ruthenium tantalum carbide Ru$_2$Ta$_2$C$_3$ in C2/m, cell parameters taken from Cr$_2$Ta$_2$C$_3$ by EV93 → electronic density of states near the Fermi level (within about 0.2 eV) 0.482 states/eV per atom
Ag-Li compound Ag$_5$Li$_3$ in P4/mmm, P = 3 GPa by optB88-vdW → electronic density of states near the Fermi level (within about 0.2 eV) 0.337 states/eV per atom
Ti3Cu4SiGe in P-6 by r2SCAN-L → electronic density of states near the Fermi level (within about 0.2 eV) 0.475 states/eV per atom
Y-Ni-Pb compound YNiPb in P6$_3$/mmc by HSE → electronic density of states near the Fermi level (within about 0.2 eV) 0.482 states/eV per atom, polycrystalline shear modulus in the Voigt-Reuss-Hill approximation 37.14 GPa, Hill-averaged Young's modulus 97.42 GPa, elastic stiffness coefficient c$_{11}$ 153.2 GPa, elastic stiffness coefficient c$_{12}$ 105.9 GPa, elastic stiffness coefficient c$_{13}$ 48.52 GPa
Hg-Sn-Bi compound HgSnBi$_2$ in P4/mmm by GGA-PBEsol (remark: doubtful) → electronic density of states near the Fermi level (within about 0.2 eV) 0.566 states/eV per atom, average v$_F$ 8.703 10⁵ m/s
RuCo2CuAl4 in I4/mmm by WC → electronic density of states near the Fermi level (within about 0.2 eV) 0.373 states/eV per atom
tungsten silicide W$_3$Si$_2$ in P4/mbm, -2% equibiaxial strain in (001) by GGA-PBEsol → electronic density of states near the Fermi level (within about 0.2 eV) 0.504 states/eV per atom, average in-plane stress (σ$_{xx}$ + σ$_{yy}$)/2 (tensile > 0) -6.871 GPa
Mn-Ni-Cu compound MnNi$_3$Cu$_3$ in I4mm by GGA-PBEsol → electronic density of states near the Fermi level (within about 0.2 eV) 1.104 states/eV per atom, degree of spin polarisation around E$_F$ -48.41 %, largest local magnetic moment (spin contribution) 2.679 μB
tantalum cobalt nickel silicide TaCoNi$_2$Si$_5$ in Imm2 by r²SCAN → electronic density of states near the Fermi level (within about 0.2 eV) 0.269 states/eV per atom
iridium mercury selenide IrHgSe$_4$ in P2/m by GGA-PBEsol → electronic density of states near the Fermi level (within about 0.2 eV) 0.447 states/eV per atom, polycrystalline shear modulus in the Voigt-Reuss-Hill approximation 26.75 GPa, Hill-averaged Young's modulus 68.20 GPa, Poisson's ratio (Hill) 0.275, longitudinal sound velocity v$_l$ (polycrystalline) 3.101 km s⁻¹, transverse acoustic velocity v$_T$ in polycrystalline form 1.729 km s⁻¹
sodium cadmium silicide NaCdSi in P4/nmm by DFT-LDA → electronic density of states near the Fermi level (within about 0.2 eV) 0.370 states/eV per atom
Ir-Cu-Al compound IrCu$_4$Al$_2$ in R-3m by r²SCAN → electronic density of states near the Fermi level (within about 0.2 eV) 0.334 states/eV per atom
strontium silver germanide SrAg$_4$Ge$_3$ in P4/mmm, cell parameters taken from SrZn$_4$Ge$_3$ by r2SCAN+D3(BJ) → electronic density of states near the Fermi level (within about 0.2 eV) 0.335 states/eV per atom
CdMoN2 in P63mc, -1% uniaxial strain along [0001] by r²SCAN → electronic density of states near the Fermi level (within about 0.2 eV) 0.132 states/eV per atom, elastic strain energy 1.529 meV/atom, σ (uniaxial, tension positive) -4.155 GPa
Ti6In2N in P4/mmm by r²SCAN → electronic density of states near the Fermi level (within about 0.2 eV) 1.124 states/eV per atom
zirconium nickel gallium antimonide Zr$_2$Ni$_4$GaSb in P-3m1, +2% strain along [1-100], no Poisson relaxation by r²SCAN → electronic density of states near the Fermi level (within about 0.2 eV) 0.518 states/eV per atom, elastic strain energy 4.999 meV/atom, σ (uniaxial, tension positive) 5.134 GPa
Pd5SnPb in P4/mmm, on the lattice of Pd5SnGe by TASK → electronic density of states near the Fermi level (within about 0.2 eV) 0.178 states/eV per atom
CeCo3B2 in P6/mmm by SOGGA → electronic density of states near the Fermi level (within about 0.2 eV) 0.530 states/eV per atom
LaPtAuGa2 in P4/nmm by r²SCAN → electronic density of states near the Fermi level (within about 0.2 eV) 0.503 states/eV per atom
VGe2 in P6222 by r²SCAN → electronic density of states near the Fermi level (within about 0.2 eV) 0.595 states/eV per atom, polycrystalline shear modulus in the Voigt-Reuss-Hill approximation 114.4 GPa, Hill-averaged Young's modulus 272.7 GPa, elastic stiffness coefficient c$_{11}$ 280.7 GPa, elastic stiffness coefficient c$_{12}$ 62.46 GPa, elastic stiffness coefficient c$_{13}$ 70.81 GPa
Zn3PbTe4 in Pm-3m by TM → electronic density of states near the Fermi level (within about 0.2 eV) 0.245 states/eV per atom
Ta-Nb-V-Cr compound TaNbV$_2$Cr$_2$ in Imm2 by WC → electronic density of states near the Fermi level (within about 0.2 eV) 0.487 states/eV per atom
Au$_4$O$_5$Te in I4mm by r²SCAN → electronic density of states near the Fermi level (within about 0.2 eV) 0.258 states/eV per atom
platinum silicide Pt$_2$Si$_3$ in P-3m1 by PBEsol+SOC → electronic density of states near the Fermi level (within about 0.2 eV) 0.428 states/eV per atom
Ca-Cu-In compound CaCu$_4$In in F-43m, +3% equibiaxial strain in (110) by OFR2 → electronic density of states near the Fermi level (within about 0.2 eV) 0.476 states/eV per atom
nickel tungsten phosphide NiWP$_2$ in P6$_3$/mmc by HSE → electronic density of states near the Fermi level (within about 0.2 eV) 0.185 states/eV per atom, polycrystalline shear modulus in the Voigt-Reuss-Hill approximation 122.0 GPa, Hill-averaged Young's modulus 307.1 GPa, elastic stiffness coefficient c$_{11}$ 340.9 GPa, elastic stiffness coefficient c$_{12}$ 128.6 GPa, elastic stiffness coefficient c$_{13}$ 153.5 GPa
vanadium tungsten germanide VWGe$_4$ in C2/m, -2.4% equibiaxial strain in (100), other strain components zero by SCAN → electronic density of states near the Fermi level (within about 0.2 eV) 0.347 states/eV per atom
W-Pt compound WPt$_5$ in P4/mmm, P = 16 GPa by r²SCAN → electronic density of states near the Fermi level (within about 0.2 eV) 1.064 states/eV per atom
CdPtAu6 in I4/mmm by r2SCAN+rVV10 → electronic density of states near the Fermi level (within about 0.2 eV) 0.299 states/eV per atom
V-W-Nb compound V$_6$WNb in P4/mmm by WC → electronic density of states near the Fermi level (within about 0.2 eV) 1.646 states/eV per atom
Ag-Co-Cu compound Ag$_2$Co$_5$Cu in Cmmm by HSE → electronic density of states near the Fermi level (within about 0.2 eV) 0.327 states/eV per atom, degree of spin polarisation around E$_F$ -31.45 %, largest local magnetic moment (spin contribution) 2.128 μB
InAlAsSb in Pmmn by GGA-PBEsol → electronic density of states near the Fermi level (within about 0.2 eV) 0.389 states/eV per atom